With GFN1-xTB (tight binding), we obtain for wurtzite Si0.5Ge0.5 (P6_3mc, No. 186) a bulk modulus B of 76 GPa.
Calculations on D03 Fe3Ga (Fm-3m) with PET-OMat-S (machine-learned potential) yield a bulk modulus B of 104 GPa.
Calculations on In5NP3As (Imm2, No. 44) with GFN1-xTB (tight binding) yield a bulk modulus B of 64 GPa.
With vdW-DF-cx, we obtain for MoSb (Pm-3m) a bulk modulus B of 176 GPa.